Sr4O3F2(010) surface [C2/m], 3.6-Å-thick slab | HSEsol | electron affinity: 0.99 eV
Y3ZnGa3Ge2(10-10) surface [P-62m], 6.1-Å-thick slab | r2SCAN+SOC | work function: 3.00 eV